r2SCAN meta-GGA run on CaZrAl₄ (No. 166) finished: net magnetic moment μ = 0.00 Bohr magnetons per atom
optB86b-vdW run on Ge₂Sb₂Se₅ (No. 164) finished: net magnetic moment μ = 0.00 Bohr magnetons per atom
r²SCAN+rVV10 run on KCaI₂Br (No. 63) finished: net magnetic moment μ = 0.00 Bohr magnetons per atom
r2SCAN meta-GGA run on RbHfF5 (Cmcm) finished: net magnetic moment μ = 0.00 Bohr magnetons per atom